Simulation summary

low-cristobalite SiO2(101) (single-silanol coverage: 4.9 nm⁻²), band of the O-H stretch of weakly hydrogen-bonded OH bonded to Si (the higher in wavenumber of 2 such; one mode per cell) at the reacting site after the step O-SiMe3* + MoO2Cl2 → O-MoO2Cl* + SiMe3Cl (earlier: SiMe3(NMe2) binds at O-H and loses NMe2 as HNMe2), 1.6 nm² surface cell; PBEsol (remark: not checked against measurements; the product may have lower forms; rough, from few k-points); IR intensity per cell summed over both in-plane directions: 500 km/mol